DFT results

Sr2IrZn [R3m] was studied in r²SCAN+rVV10, where its magnetic moment equals 0.00 μB per atom.